compound; space group; functional; effective mass of electrons [m₀]
GeSiO₄; #14; PBEsol; 0.28